Computed values

Task: estimate the HSE06 result for Mg in an interstitial position in t-zirconium oxide (with the pure elements as reservoirs) (remark: a lower state may be missing; not checked against measurements).
Answer: formation energy with Fermi level in mid gap -0.59 eV, most stable charge with Fermi level in mid gap 2 e, formation energy with Fermi level at valence band top (charge +2) -6.33 eV and formation energy with Fermi level at valence band top (charge +1) -1.06 eV

Task: estimate the scalar-relativistic LDA result for a single gas-phase pair of neutral Al and Ru atoms (lowest electronic state found, head-on collision, by centre-of-mass energy) (remark: not checked against measurements).
Answer: distance of closest approach (at 1000 eV) 0.513 Å and distance of closest approach (at 3000 eV) 0.3444 Å

Q: What does HSE06 on r2SCAN+rVV10 geometries give for polar orthorhombic ZrO$_{2}$ with Ti substituting for 6.25% of the cations ((111) film at -1% biaxial strain, one quasi-random Zr30Ti2O64 cell, uniform polarization reversal with oxygen crossing the cation planes, through Pbcm)?
A: The calculated band gap (at the transition state) is 4.80 eV.

Task: estimate the ωB97M-V//ωB97X-D3(BJ) result for dissociative electron capture by gaseous RuO$_{2}$F$_{2}$ to give RuOF$_{2}$ + O⁻ (remark: not checked against measurements; unsure, as CCSD(T) disagrees).
Answer: thermochemical threshold energy at 0 K 1.75 eV

Task: estimate the r2SCAN+rVV10//rev-vdW-DF2 result for a layer of Si adatoms on the Ni-terminated (100) face of delta-phase Ni$_{2}$Si (axes b < a < c) (1.05 nm² cell) (remark: not checked against measurements; the surface itself rearranges).
Answer: mean formation energy per adsorbate (19.1 per nm², against SiH4(g) and H2(g)) -0.24 eV

Task: estimate the rev-vdW-DF2 on r2SCAN+rVV10 geometries result for one manganese atom on an unsupported 1T-phase PtSe$_{2}$ monolayer with one selenium vacancy on the upper side (remark: the same calculation in r2SCAN+rVV10 missed its lab check; the top is a crossing of two electronic states).
Answer: energy relative to the free atom (at the transition state for passing through) -2.24 eV and energy relative to an adatom on the pristine sheet (at the transition state for passing through) -0.33 eV

Task: estimate the transition-state theory on HSE06-D3(BJ)//r2SCAN+rVV10 result for tetrakis(dimethylamido)zirconium adsorbed on Cu native-oxide surrogate, Cu$_{2}$O(100) with 5.6 bridging OH per square nanometer (1.43 nm² cell, gas at 10 Pa) (remark: not checked against measurements; includes a rearrangement of the surface).
Answer: log10 of the equilibrium fractional coverage by the intact molecule, ignoring reactions (250 °C) -5.3

Task: estimate the RPBE//rev-vdW-DF2 result for O* + HBr* → Br* + OH* on Mo(321) (remark: not checked against measurements).
Answer: reaction energy (each species adsorbed separately) -2.11 eV

Q: What does PBEsol give for rutile TiO2 with 2 Y for Ti and 1 O vacancy in 8 formula units (lowest arrangement found, (101) film clamped to the lattice of RuO2, space group P1, the ideal rutile cell's axes) (remark: not checked against measurements; the rutile cell is partly reconstructed)?
A: The lattice constant a is 4.644 Å, the lattice constant b is 4.475 Å, the lattice constant c is 3.213 Å, the volume per formula unit is 33.00 Å³ and the largest deviation of a cell angle from 90° is 7.4 degrees.

Q: What does RPBE give for silver at the Σ3 (112)[1-10] symmetric tilt grain boundary in fcc copper (one solute atom per 0.63 nm²) (remark: only its sign in r2SCAN was checked against measurements)?
A: The Rice-Wang change in the work of separation per solute atom (negative if embrittling) (solute left where the cleavage finds it) is -0.15 eV.

Task: estimate the HSE06 result for an O vacancy with added 2 H near the interface of amorphous Al2O3 on amorphous InGa3Zn2O8 (5.2 Å into the amorphous Al2O3 from interface 1) (remark: one site in one model; one charge is only metastable; the passivant doesn't stay bonded at the defect; this method missed its lab check).
Answer: transition level above valence band of amorphous InGa3Zn2O8 (+4/+3) 4.53 eV and transition level above valence band of amorphous InGa3Zn2O8 (+3/+2) 0.24 eV

Q: What does LDA give for a parallel bilayer of HfS2 midway between AbC AbC and AbC BcA stacking (sites lettered from the bottom, anions in capitals) (remark: not checked against measurements)?
A: The energy relative to AbC AbC stacking is 31.12 meV per unit cell and the interlayer spacing between the facing atomic planes is 2.976 Å.